Relaxed structures from a DFT study of Al at the Σ11 (113)[1-10] symmetric tilt grain boundary in fcc Au

They can include metastable forms and reference structures, such as a clean host or a free molecule. Learned potentials proposed many of the starting structures, and made any amorphous part.

A periodic cell (AlAu107), relaxed in r2SCAN:
108
Lattice="12.3734 0 0 0 12.3734 0 0 0 12.3734" pbc="T T T"
Au 0.025 0 0
Au 4.098 0 0
Al 8.248 0 0.001
Au 6.227 2.023 0.002
Au 10.273 2.024 -0.001
Au 2.062 2.069 0
Au 4.132 4.113 0
Au 12.366 4.114 -0.001
Au 8.248 4.153 0.001
Au 2.062 6.186 0
Au 6.174 6.188 0
Au 10.322 6.186 0
Au 8.249 8.221 -0.001
Au 4.13 8.259 0.001
Au 12.364 8.26 0
Au 2.061 10.304 0.001
Au 6.223 10.349 0.002
Au 6.228 0 2.025
Au 10.27 0.001 2.022
Au 8.249 2.027 2.027
Au 8.249 10.348 2.024
Au 2.062 0 2.071
Au 4.133 2.055 2.059
Au 12.366 2.055 2.058
Au 2.062 4.121 2.062
Au 6.189 4.115 2.06
Au 10.309 4.114 2.06
Au 0.001 6.186 2.062
Au 4.122 6.186 2.063
Au 8.249 6.187 2.074
Au 2.061 8.252 2.062
Au 6.189 8.259 2.059
Au 10.308 8.258 2.059
Au 4.133 10.319 2.059
Au 12.363 10.318 2.058
Au 4.132 0 4.116
Au 12.365 -0.001 4.115
Au 2.062 2.059 4.125
Au 6.189 2.056 4.119
Au 10.308 2.055 4.117
Au 0 4.119 4.124
Au 4.125 4.12 4.125
Au 8.249 4.114 4.119
Au 2.062 6.186 4.124
Au 6.185 6.187 4.126
Au 10.312 6.186 4.125
Au -0.001 8.252 4.123
Au 4.124 8.253 4.123
Au 8.249 8.259 4.117
Au 2.061 10.315 4.124
Au 6.191 10.318 4.116
Au 10.307 10.318 4.115
Au 8.249 0.001 4.151
Au 2.062 0 6.187
Au 6.177 0 6.188
Au 10.32 0 6.187
Au 0 2.058 6.188
Au 4.123 2.059 6.188
Au 8.248 2.067 6.189
Au 2.062 4.122 6.188
Au 6.186 4.121 6.188
Au 10.311 4.12 6.188
Au 0 6.185 6.186
Au 4.124 6.188 6.187
Au 8.248 6.187 6.187
Au 2.061 8.251 6.186
Au 6.186 8.253 6.186
Au 10.312 8.252 6.186
Au 0.001 10.314 6.186
Au 4.124 10.315 6.186
Au 8.249 10.306 6.185
Au 2.063 2.058 8.249
Au 2.061 6.187 8.25
Au 6.185 6.187 8.249
Au 10.312 6.186 8.248
Au 4.124 8.254 8.249
Au 12.372 8.252 8.249
Au 2.062 10.314 8.249
Au 8.248 12.372 8.223
Au 4.133 0 8.258
Au 12.365 -0.001 8.258
Au 6.19 2.055 8.259
Au 10.306 2.055 8.258
Au -0.001 4.119 8.25
Au 4.124 4.121 8.251
Au 8.248 4.114 8.257
Au 8.249 8.259 8.255
Au 6.189 10.318 8.257
Au 10.308 10.317 8.255
Au 2.062 0 10.303
Au 10.27 -0.001 10.348
Au 8.248 2.026 10.35
Au 4.134 2.055 10.316
Au 12.364 2.054 10.315
Au 2.062 4.121 10.312
Au 6.189 4.115 10.315
Au 10.307 4.114 10.314
Au 0.001 6.187 10.311
Au 4.122 6.187 10.311
Au 8.248 6.186 10.3
Au 2.061 8.252 10.312
Au 6.188 8.259 10.314
Au 10.308 8.258 10.314
Au 4.131 10.318 10.316
Au 8.248 10.347 10.348
Au 12.364 10.318 10.315
Au 6.227 -0.001 10.353
Au 10.271 10.35 12.372

A periodic cell (AlAu108), relaxed in r2SCAN:
109
Lattice="12.3734 0 0 0 12.3734 0 0 0 12.3734" pbc="T T T"
Au 4.138 0.008 0.007
Au 12.354 0.01 0.003
Au 8.185 10.211 1.761
Au 8.255 2.217 1.864
Au 0.101 10.319 1.944
Au -0.001 2.042 2.023
Au 4.107 2.058 2.016
Au 2.057 4.114 2.02
Au 6.17 4.171 2.023
Au 10.335 4.156 2.04
Au 0.011 6.179 2.022
Au 4.123 6.194 2.035
Au 2.09 8.244 2.018
Au 6.166 8.227 2.039
Au 10.328 8.252 2.047
Au 4.112 10.32 2.037
Au 2.08 0.013 2.055
Au 6.241 0.003 2.106
Au 8.257 6.189 2.054
Au 10.197 12.286 2.185
Au 4.12 0.012 4.119
Au 0.065 0.064 4.116
Au 8.158 0.755 4.124
Au 2.077 2.089 4.117
Au 10.472 2.19 4.119
Au 5.961 2.259 4.119
Au 8.249 4.096 4.116
Au 0.062 4.169 4.118
Au 4.049 4.192 4.117
Au 2.101 6.149 4.118
Au 6.189 6.18 4.118
Au 10.321 6.188 4.117
Au 0.164 8.094 4.117
Au 4.083 8.223 4.117
Au 8.26 8.23 4.12
Au 10.81 10.161 4.119
Au 2.055 10.308 4.117
Au 6.065 10.265 4.12
Al 8.512 10.805 4.107
Au 10.205 12.288 6.048
Au 6.24 0.001 6.14
Au 2.082 0.013 6.181
Au 0.003 2.041 6.211
Au 4.108 2.059 6.221
Au 2.06 4.113 6.215
Au 6.17 4.172 6.212
Au 10.339 4.16 6.194
Au 0.015 6.178 6.212
Au 4.126 6.195 6.202
Au 8.257 6.186 6.182
Au 2.093 8.244 6.217
Au 6.169 8.228 6.198
Au 10.331 8.249 6.186
Au 4.113 10.321 6.2
Au 0.105 10.318 6.29
Au 8.259 2.226 6.376
Au 8.192 10.212 6.458
Au 4.139 0.008 8.231
Au 12.356 0.009 8.231
Au 10.347 2.037 8.246
Au 10.336 6.194 8.242
Au 8.254 0.029 8.268
Au 2.058 2.05 8.256
Au 6.16 2.062 8.261
Au 0.007 4.113 8.252
Au 4.114 4.123 8.256
Au 8.261 4.184 8.315
Au 2.065 6.178 8.256
Au 6.171 6.187 8.255
Au 0.015 8.24 8.258
Au 4.117 8.246 8.255
Au 8.253 8.175 8.334
Au 2.089 10.328 8.283
Au 6.124 10.316 8.318
Au 10.352 10.32 8.271
Au 2.059 0.017 10.305
Au 6.192 0.023 10.305
Au 0.007 2.048 10.304
Au 4.11 2.054 10.306
Au 8.26 2.082 10.303
Au 2.059 4.114 10.305
Au 6.161 4.118 10.307
Au 10.347 4.112 10.305
Au 0.009 6.177 10.303
Au 4.111 6.179 10.305
Au 8.262 6.164 10.304
Au 2.06 8.237 10.304
Au 6.156 8.234 10.304
Au 10.348 8.255 10.3
Au 0.026 10.327 10.304
Au 4.092 10.33 10.303
Au 8.251 10.311 10.305
Au 10.311 12.372 10.304
Au 8.253 0.032 12.338
Au 6.158 2.06 12.35
Au 8.26 4.18 12.297
Au 0.013 8.241 12.349
Au 8.252 8.17 12.27
Au 2.091 10.329 12.326
Au 6.117 10.316 12.288
Au 10.352 10.318 12.333
Au 2.057 2.05 12.353
Au 10.345 2.037 12.362
Au 0.005 4.113 12.355
Au 4.112 4.123 12.356
Au 2.062 6.178 12.353
Au 6.169 6.187 12.356
Au 10.336 6.193 12.364
Au 4.114 8.244 12.354

A periodic cell (AlAu109), relaxed in r2SCAN with the first 15 atoms held:
110
Lattice="7.2911 4.8364 0 -7.2911 4.8364 0 0 0 27.6438" pbc="T T T"
Au -3.645 2.45 0
Au -0.729 2.45 0
Au 2.187 2.449 0
Au -2.187 7.286 0
Au 0.729 7.286 0
Au -6.562 5.073 1.371
Au -3.646 5.074 1.371
Au -0.729 5.074 1.371
Au 2.187 5.074 1.371
Au 5.104 5.074 1.371
Au -6.562 5.073 26.273
Au -3.646 5.074 26.273
Au -0.729 5.074 26.273
Au 2.187 5.074 26.273
Au 5.104 5.074 26.273
Au -2.187 2.862 2.519
Au 0.729 2.861 2.519
Au 3.646 2.861 2.519
Au -0.729 7.697 2.518
Au 2.187 7.697 2.52
Au -0.729 0.659 3.84
Au -5.102 5.495 3.839
Au -2.186 5.497 3.842
Au 0.727 5.497 3.842
Au 3.644 5.495 3.838
Au -3.646 3.277 5.035
Au -0.729 3.276 5.036
Au 2.187 3.277 5.035
Au -2.187 8.114 5.037
Au 0.728 8.114 5.037
Au 0.733 1.073 6.312
Au -3.645 5.912 6.319
Au -0.729 5.914 6.324
Au 2.186 5.912 6.319
Au 5.099 5.909 6.312
Au -5.11 3.696 7.538
Au -2.191 3.709 7.527
Au 0.732 3.709 7.527
Au 3.651 3.696 7.538
Au -0.729 8.534 7.539
Au -0.729 1.51 8.778
Au 2.18 1.493 8.807
Au -2.187 6.335 8.829
Au 0.728 6.335 8.829
Au 3.652 6.329 8.807
Au -3.648 4.1 10.008
Au -0.73 4.119 10.009
Au 2.189 4.1 10.009
Au 5.121 4.119 10.039
Au 0.711 8.955 10.039
Au -3.69 6.715 11.321
Au 2.231 6.715 11.321
Au -2.15 1.878 11.354
Au 0.692 1.878 11.354
Au -0.73 6.832 11.371
Au -2.199 4.548 12.449
Au 0.74 4.548 12.449
Al 6.562 4.566 12.361
Au -5.199 4.52 12.476
Au 3.741 4.521 12.476
Au -0.729 2.35 13.828
Au 2.198 2.376 13.844
Au -2.194 7.162 13.818
Au 0.735 7.162 13.818
Au 3.635 7.213 13.844
Au 6.562 4.568 14.939
Au -5.093 4.585 15.206
Au -2.179 4.573 15.202
Au 0.72 4.573 15.202
Au 3.634 4.585 15.206
Au -2.171 1.925 16.334
Au 0.712 1.925 16.334
Au -3.643 6.789 16.347
Au -0.729 6.808 16.336
Au 2.185 6.789 16.347
Au 5.126 4.149 17.617
Au 0.706 8.985 17.617
Au -3.646 4.141 17.664
Au -0.729 4.142 17.658
Au 2.187 4.141 17.664
Au -0.729 1.516 18.848
Au 2.182 1.516 18.843
Au -2.188 6.363 18.846
Au 0.729 6.363 18.846
Au 3.651 6.352 18.843
Au -5.109 3.719 20.123
Au -2.188 3.717 20.127
Au 0.729 3.717 20.127
Au 3.65 3.719 20.123
Au -0.729 8.556 20.118
Au 0.729 1.09 21.335
Au -3.647 5.927 21.331
Au -0.729 5.928 21.331
Au 2.188 5.927 21.331
Au 5.103 5.926 21.335
Au -3.646 3.288 22.617
Au -0.729 3.289 22.617
Au 2.187 3.288 22.617
Au -2.187 8.124 22.615
Au 0.728 8.124 22.615
Au -0.729 0.666 23.808
Au -5.104 5.503 23.807
Au -2.187 5.504 23.805
Au 0.729 5.504 23.805
Au 3.645 5.503 23.807
Au -2.187 2.864 25.129
Au 0.729 2.863 25.129
Au 3.646 2.864 25.128
Au -0.729 7.7 25.128
Au 2.186 7.7 25.128

A periodic cell (AlAu109), relaxed in r2SCAN with the first 15 atoms held:
110
Lattice="7.2911 4.8364 0 -7.2911 4.8364 0 0 0 27.6438" pbc="T T T"
Au -3.645 2.45 0
Au -0.729 2.45 0
Au 2.187 2.449 0
Au -2.187 7.286 0
Au 0.729 7.286 0
Au -6.562 5.073 1.371
Au -3.646 5.074 1.371
Au -0.729 5.074 1.371
Au 2.187 5.074 1.371
Au 5.104 5.074 1.371
Au -6.562 5.073 26.273
Au -3.646 5.074 26.273
Au -0.729 5.074 26.273
Au 2.187 5.074 26.273
Au 5.104 5.074 26.273
Au -2.187 2.862 2.519
Au 0.728 2.861 2.517
Au 3.646 2.861 2.515
Au -0.728 7.697 2.517
Au 2.187 7.698 2.519
Au -0.728 0.66 3.839
Au -5.103 5.495 3.843
Au -2.188 5.495 3.842
Au 0.729 5.497 3.839
Au 3.646 5.495 3.841
Au -3.645 3.276 5.033
Au -0.727 3.278 5.035
Au 2.185 3.274 5.025
Au -2.184 8.111 5.025
Au 0.728 8.114 5.035
Au 0.738 1.074 6.327
Au -3.645 5.908 6.327
Au -0.737 5.91 6.327
Au 2.182 5.918 6.314
Au 5.11 5.918 6.314
Au -5.105 3.699 7.528
Au -2.185 3.699 7.528
Au 0.74 3.695 7.522
Au 3.646 3.703 7.493
Au -0.739 8.531 7.522
Au -0.719 1.488 8.813
Au 0.721 6.325 8.813
Au 3.646 6.33 8.806
Au 2.219 1.5 8.862
Au -2.218 6.336 8.862
Au -3.645 4.118 9.995
Au -0.712 4.095 9.989
Au 2.208 4.106 10
Au 5.084 4.106 10
Au 0.713 8.931 9.989
Au -2.187 1.915 11.329
Au 0.8 1.952 11.313
Al -3.645 6.744 11.334
Au -0.798 6.789 11.312
Au 2.188 6.752 11.329
Au 3.646 4.431 12.42
Au -5.059 4.608 12.423
Au -2.23 4.608 12.423
Au 0.684 4.59 12.456
Au 6.609 4.59 12.456
Au -0.725 2.35 13.813
Au 2.206 2.326 13.802
Au -2.207 7.162 13.801
Au 0.724 7.186 13.813
Au 3.645 7.166 13.81
Au -5.115 4.538 15.183
Au -2.179 4.538 15.183
Au 0.738 4.54 15.194
Au 6.551 4.54 15.194
Au 3.644 4.558 15.172
Au -2.187 1.919 16.33
Au 0.73 1.915 16.332
Au -3.647 6.755 16.329
Au -0.732 6.751 16.332
Au 2.185 6.755 16.33
Au -3.647 4.119 17.647
Au -0.73 4.115 17.655
Au 2.189 4.117 17.651
Au 5.101 4.117 17.651
Au 0.728 8.951 17.655
Au -0.731 1.496 18.844
Au 2.187 1.499 18.843
Au -2.189 6.335 18.843
Au 0.729 6.332 18.844
Au 3.645 6.335 18.84
Au -5.104 3.699 20.124
Au -2.189 3.699 20.124
Au 0.728 3.698 20.128
Au 3.645 3.699 20.125
Au -0.73 8.535 20.128
Au 0.729 1.074 21.333
Au -3.646 5.911 21.334
Au -0.731 5.911 21.333
Au 2.188 5.911 21.333
Au 5.102 5.911 21.333
Au -3.646 3.277 22.614
Au -0.731 3.276 22.616
Au 2.187 3.276 22.616
Au -2.188 8.112 22.616
Au 0.729 8.112 22.616
Au -0.73 0.658 23.807
Au -5.104 5.495 23.808
Au -2.188 5.495 23.808
Au 0.729 5.495 23.807
Au 3.645 5.495 23.809
Au -2.188 2.862 25.128
Au 0.729 2.861 25.127
Au 3.645 2.861 25.128
Au -0.73 7.697 25.127
Au 2.188 7.699 25.127

A periodic cell (AlAu109), relaxed in r2SCAN with the first 15 atoms held:
110
Lattice="7.2911 4.8364 0 -7.2911 4.8364 0 0 0 27.6438" pbc="T T T"
Au -3.645 2.45 0
Au -0.729 2.45 0
Au 2.187 2.449 0
Au -2.187 7.286 0
Au 0.729 7.286 0
Au -6.562 5.073 1.371
Au -3.646 5.074 1.371
Au -0.729 5.074 1.371
Au 2.187 5.074 1.371
Au 5.104 5.074 1.371
Au -6.562 5.073 26.273
Au -3.646 5.074 26.273
Au -0.729 5.074 26.273
Au 2.187 5.074 26.273
Au 5.104 5.074 26.273
Au -2.187 2.862 2.521
Au 0.729 2.861 2.517
Au 3.645 2.861 2.519
Au -0.729 7.697 2.52
Au 2.188 7.698 2.518
Au -0.725 0.659 3.835
Au -5.102 5.495 3.842
Au -2.187 5.498 3.842
Au 0.728 5.495 3.842
Au 3.643 5.495 3.835
Au -3.648 3.286 5.035
Au -0.725 3.286 5.035
Au 2.193 3.272 5.04
Au -2.187 8.112 5.037
Au 0.725 8.109 5.04
Au 0.721 1.067 6.313
Au -3.642 5.915 6.33
Au -0.731 5.915 6.33
Au 2.197 5.903 6.313
Au 5.105 5.925 6.289
Au -5.106 3.681 7.527
Au -2.186 3.707 7.532
Au 0.734 3.681 7.527
Au 3.673 3.707 7.558
Au -0.755 8.543 7.558
Au -0.765 1.453 8.833
Au 2.155 1.464 8.795
Au 0.764 6.3 8.795
Au 3.684 6.289 8.833
Au -2.186 6.414 8.842
Au -3.65 4.117 9.98
Au -0.722 4.117 9.98
Au 2.25 4.095 9.987
Al 5.105 4.12 10.009
Au 0.669 8.932 9.987
Au -2.186 1.91 11.3
Au 0.75 1.935 11.315
Au -3.624 6.764 11.298
Au -0.749 6.764 11.298
Au 2.169 6.771 11.315
Au -5.112 4.549 12.439
Au -2.186 4.541 12.446
Au 0.74 4.549 12.439
Au 3.676 4.536 12.395
Au 6.535 4.537 12.395
Au -0.729 2.325 13.815
Au 2.196 2.324 13.82
Au -2.187 7.151 13.849
Au 0.722 7.16 13.819
Au 3.646 7.161 13.815
Au -5.106 4.538 15.184
Au -2.188 4.536 15.192
Au 0.731 4.538 15.184
Au 3.646 4.543 15.162
Au 6.561 4.543 15.162
Au -2.188 1.909 16.331
Au 0.726 1.912 16.329
Au 2.19 6.748 16.329
Au -3.649 6.753 16.342
Au -0.726 6.753 16.342
Au 2.19 4.115 17.646
Au 5.104 4.117 17.645
Au 0.726 8.952 17.646
Au -3.648 4.113 17.651
Au -0.727 4.113 17.651
Au -0.73 1.495 18.842
Au 2.184 1.496 18.843
Au -2.188 6.332 18.844
Au 0.732 6.332 18.843
Au 3.646 6.332 18.842
Au -5.104 3.697 20.125
Au -2.188 3.698 20.125
Au 0.729 3.697 20.125
Au 3.645 3.697 20.124
Au -0.729 8.534 20.124
Au 0.729 1.073 21.333
Au -3.646 5.911 21.332
Au -0.729 5.911 21.332
Au 2.187 5.909 21.333
Au 5.104 5.91 21.332
Au -3.646 3.275 22.616
Au -0.729 3.275 22.616
Au 2.187 3.275 22.617
Au -2.188 8.112 22.615
Au 0.729 8.112 22.616
Au -0.73 0.658 23.806
Au -5.104 5.495 23.807
Au -2.188 5.496 23.807
Au 0.729 5.495 23.807
Au 3.646 5.494 23.806
Au -2.187 2.861 25.128
Au 0.729 2.86 25.128
Au 3.646 2.861 25.128
Au -0.73 7.698 25.128
Au 2.187 7.697 25.128

A periodic cell (AlAu109), relaxed in r2SCAN with the first 15 atoms held:
110
Lattice="7.2911 4.8364 0 -7.2911 4.8364 0 0 0 27.6438" pbc="T T T"
Au -3.645 2.45 0
Au -0.729 2.45 0
Au 2.187 2.449 0
Au -2.187 7.286 0
Au 0.729 7.286 0
Au -6.562 5.073 1.371
Au -3.646 5.074 1.371
Au -0.729 5.074 1.371
Au 2.187 5.074 1.371
Au 5.104 5.074 1.371
Au -6.562 5.073 26.273
Au -3.646 5.074 26.273
Au -0.729 5.074 26.273
Au 2.187 5.074 26.273
Au 5.104 5.074 26.273
Au -2.187 2.862 2.519
Au 0.729 2.862 2.517
Au 3.646 2.863 2.517
Au -0.73 7.699 2.517
Au 2.188 7.698 2.517
Au -0.729 0.663 3.84
Au -5.103 5.498 3.839
Au -2.187 5.498 3.838
Au 0.729 5.498 3.839
Au 3.647 5.499 3.839
Au -3.644 3.281 5.034
Au -0.73 3.281 5.034
Au 2.187 3.28 5.03
Au -2.187 8.116 5.03
Au 0.731 8.116 5.03
Au 0.73 1.08 6.313
Au -3.645 5.916 6.316
Au -0.728 5.916 6.316
Au 2.188 5.916 6.313
Au 5.104 5.915 6.318
Au -5.105 3.705 7.524
Au -2.186 3.706 7.526
Au 0.732 3.705 7.525
Au 3.644 3.703 7.519
Au -0.726 8.54 7.519
Au -0.723 1.511 8.807
Au 2.194 1.502 8.815
Au -2.186 6.34 8.812
Au 0.725 6.338 8.815
Au 3.641 6.348 8.807
Au -3.645 4.122 10.004
Au -0.728 4.122 10.004
Au 2.193 4.119 9.997
Au 5.105 4.137 9.975
Au 0.725 8.956 9.997
Au -2.186 1.937 11.327
Au 0.741 1.912 11.329
Au 2.178 6.748 11.329
Au -3.617 6.766 11.354
Au -0.755 6.766 11.354
Au -5.12 4.526 12.458
Au 0.749 4.526 12.459
Au 3.674 4.536 12.467
Au 6.537 4.536 12.467
Au -2.186 4.587 12.478
Au -0.709 2.341 13.831
Au 2.291 2.305 13.83
Au 0.626 7.142 13.83
Al -2.187 7.212 13.83
Au 3.627 7.178 13.831
Au -5.123 4.523 15.2
Au 0.747 4.523 15.201
Au 3.673 4.533 15.19
Au 6.534 4.533 15.189
Au -2.188 4.579 15.187
Au -2.187 1.931 16.332
Au 0.74 1.908 16.328
Au 2.176 6.744 16.328
Au -3.618 6.763 16.303
Au -0.758 6.763 16.302
Au -3.647 4.119 17.654
Au -0.729 4.12 17.654
Au 2.192 4.117 17.659
Au 5.104 4.134 17.68
Au 0.724 8.953 17.659
Au -0.724 1.509 18.845
Au 2.193 1.5 18.838
Au -2.188 6.338 18.841
Au 0.723 6.336 18.837
Au 3.64 6.345 18.845
Au -5.106 3.702 20.129
Au -2.188 3.703 20.129
Au 0.731 3.702 20.129
Au 3.643 3.7 20.135
Au -0.727 8.537 20.135
Au 0.729 1.078 21.335
Au -3.646 5.914 21.334
Au -0.729 5.914 21.334
Au 2.187 5.915 21.335
Au 5.104 5.912 21.33
Au -3.645 3.279 22.616
Au -0.73 3.279 22.616
Au 2.186 3.278 22.62
Au -2.188 8.113 22.622
Au 0.73 8.115 22.62
Au -0.731 0.661 23.807
Au -5.104 5.497 23.808
Au -2.188 5.496 23.809
Au 0.729 5.497 23.808
Au 3.647 5.497 23.807
Au -2.187 2.863 25.127
Au 0.728 2.862 25.129
Au 3.645 2.862 25.13
Au -0.729 7.699 25.129
Au 2.188 7.698 25.129

A periodic cell (AlAu110), relaxed in r2SCAN with the first 15 atoms held:
111
Lattice="7.2911 4.8364 0 -7.2911 4.8364 0 0 0 27.6438" pbc="T T T"
Au -3.645 2.45 0
Au -0.729 2.45 0
Au 2.187 2.449 0
Au -2.187 7.286 0
Au 0.729 7.286 0
Au -6.562 5.073 1.371
Au -3.646 5.074 1.371
Au -0.729 5.074 1.371
Au 2.187 5.074 1.371
Au 5.104 5.074 1.371
Au -6.562 5.073 26.273
Au -3.646 5.074 26.273
Au -0.729 5.074 26.273
Au 2.187 5.074 26.273
Au 5.104 5.074 26.273
Au -2.188 2.863 2.502
Au 0.729 2.863 2.499
Au 3.646 2.863 2.501
Au -0.729 7.7 2.502
Au 2.188 7.7 2.502
Au -0.728 0.667 3.822
Au -5.106 5.503 3.822
Au -2.189 5.505 3.82
Au 0.729 5.507 3.817
Au 3.648 5.504 3.82
Au -3.645 3.289 5.001
Au -0.726 3.287 4.995
Au 2.185 3.287 4.994
Au -2.187 8.126 5.001
Au 0.729 8.128 5.003
Au 0.729 1.095 6.288
Au -3.651 5.929 6.279
Au -0.73 5.932 6.27
Au 2.189 5.932 6.27
Au 5.11 5.929 6.279
Au -5.104 3.729 7.482
Au -2.172 3.72 7.466
Au 0.73 3.717 7.475
Au 3.631 3.72 7.466
Au -0.728 8.565 7.482
Au -2.197 6.362 8.737
Au 0.729 6.363 8.72
Au 3.656 6.361 8.737
Au -0.718 1.524 8.781
Au 2.178 1.524 8.781
Au -3.608 4.153 9.907
Au 5.068 4.153 9.907
Au -0.705 4.133 9.95
Au 2.164 4.132 9.95
Au 0.73 8.996 9.964
Au -0.716 6.773 11.191
Au 2.177 6.773 11.191
Au -2.18 2.009 11.272
Au -3.651 6.845 11.272
Au 0.729 1.931 11.369
Au -4.951 4.477 12.366
Au 6.411 4.477 12.366
Au 0.73 4.633 12.435
Au -2.177 4.693 12.407
Au 3.637 4.693 12.407
Al 0.73 0.828 13.825
Au -0.923 2.668 13.834
Au 2.383 2.669 13.834
Au -2.113 7.174 13.831
Au 0.73 7.201 13.829
Au 3.574 7.174 13.831
Au 0.729 4.639 15.223
Au -4.95 4.484 15.289
Au 6.409 4.485 15.288
Au -2.177 4.698 15.253
Au 3.635 4.699 15.253
Au 0.73 1.935 16.288
Au -2.183 2.013 16.39
Au -3.651 6.85 16.389
Au -0.717 6.781 16.465
Au 2.173 6.78 16.466
Au -0.706 4.139 17.705
Au 2.163 4.139 17.705
Au -3.611 4.159 17.749
Au 5.067 4.159 17.749
Au 0.728 9.003 17.69
Au -0.719 1.528 18.873
Au 2.176 1.528 18.873
Au -2.198 6.367 18.917
Au 0.727 6.369 18.933
Au 3.654 6.367 18.917
Au -5.106 3.732 20.171
Au -2.172 3.723 20.186
Au 0.729 3.721 20.178
Au 3.629 3.724 20.186
Au -0.73 8.569 20.172
Au 0.729 1.098 21.363
Au -3.652 5.932 21.371
Au -0.732 5.935 21.38
Au 2.187 5.935 21.381
Au 5.109 5.932 21.371
Au -3.646 3.291 22.648
Au -2.189 8.128 22.649
Au 0.728 8.13 22.647
Au -0.726 3.288 22.656
Au 2.184 3.288 22.656
Au -0.728 0.668 23.825
Au -5.106 5.504 23.825
Au -2.189 5.505 23.827
Au 0.728 5.508 23.829
Au 3.646 5.505 23.827
Au -2.188 2.864 25.144
Au 0.729 2.863 25.149
Au 3.645 2.864 25.145
Au -0.73 7.701 25.145
Au 2.187 7.701 25.145

A periodic cell (AlAu110), relaxed in r2SCAN with the first 15 atoms held:
111
Lattice="7.2911 4.8364 0 -7.2911 4.8364 0 0 0 27.6438" pbc="T T T"
Au -3.645 2.45 0
Au -0.729 2.45 0
Au 2.187 2.449 0
Au -2.187 7.286 0
Au 0.729 7.286 0
Au -6.562 5.073 1.371
Au -3.646 5.074 1.371
Au -0.729 5.074 1.371
Au 2.187 5.074 1.371
Au 5.104 5.074 1.371
Au -6.562 5.073 26.273
Au -3.646 5.074 26.273
Au -0.729 5.074 26.273
Au 2.187 5.074 26.273
Au 5.104 5.074 26.273
Au -2.187 2.887 2.496
Au 0.73 2.883 2.495
Au 3.643 2.883 2.494
Au -0.731 7.723 2.496
Au 2.187 7.726 2.497
Au -0.727 0.737 3.82
Au -5.105 5.576 3.83
Au -2.191 5.574 3.819
Au 0.727 5.574 3.812
Au 3.646 5.574 3.812
Au -3.642 3.395 4.98
Au -0.715 3.392 4.976
Au 2.186 3.388 4.988
Au 5.087 3.392 4.976
Au 0.723 8.232 4.98
Au 2.186 6.077 6.245
Au 0.73 1.251 6.303
Au -3.649 6.088 6.303
Au -0.742 6.082 6.27
Au 5.114 6.082 6.27
Au -5.105 3.898 7.431
Au -2.152 3.898 7.416
Au -0.768 8.734 7.416
Au 0.746 3.901 7.469
Au 3.626 3.901 7.469
Au 0.739 6.554 8.715
Au 3.632 6.554 8.715
Au -0.709 1.821 8.811
Au 2.186 1.754 8.842
Au -2.211 6.657 8.811
Au -3.548 4.311 9.831
Au 0.628 9.148 9.831
Au -0.756 4.526 9.938
Au 5.127 4.526 9.938
Au 2.185 4.433 9.964
Au -2.274 2.266 11.32
Al -5.106 5.587 11.291
Au -0.646 7.103 11.32
Au 2.185 7.114 11.332
Au 0.515 2.568 11.42
Au 3.856 2.568 11.42
Au 2.186 4.634 12.744
Au -6.785 4.532 12.755
Au -3.426 4.532 12.755
Au -0.668 4.708 12.778
Au 5.039 4.708 12.778
Au 2.186 1.96 13.801
Au -0.764 2.067 13.941
Au -2.155 6.903 13.941
Au 0.754 6.86 13.962
Au 3.618 6.86 13.962
Au 0.755 4.247 15.232
Au 3.617 4.247 15.232
Au -5.105 4.27 15.161
Au -2.154 4.278 15.262
Au -0.765 9.114 15.262
Au -2.187 1.68 16.446
Au 0.746 1.665 16.392
Au -3.664 6.501 16.392
Au -0.732 6.517 16.446
Au 2.186 6.522 16.45
Au -3.653 3.92 17.678
Au -0.715 3.911 17.703
Au 2.186 3.909 17.697
Au 5.088 3.911 17.703
Au 0.734 8.757 17.678
Au -0.719 1.317 18.9
Au -5.105 6.155 18.895
Au -2.199 6.153 18.9
Au 0.726 6.158 18.913
Au 3.647 6.158 18.913
Au -5.104 3.56 20.156
Au -2.189 3.558 20.158
Au 0.731 3.557 20.169
Au 3.642 3.557 20.169
Au -0.729 8.395 20.158
Au 0.731 0.962 21.37
Au -3.648 5.798 21.37
Au -0.734 5.8 21.371
Au 2.187 5.802 21.375
Au 5.107 5.8 21.371
Au -3.646 3.196 22.641
Au -0.73 3.196 22.642
Au 2.187 3.196 22.65
Au -2.187 8.033 22.642
Au 0.728 8.032 22.641
Au -0.728 0.605 23.824
Au -5.104 5.439 23.824
Au -2.189 5.441 23.824
Au 0.728 5.442 23.826
Au 3.646 5.442 23.826
Au -2.187 2.843 25.143
Au 0.728 2.842 25.145
Au 3.647 2.842 25.145
Au -0.729 7.679 25.142
Au 2.187 7.68 25.143
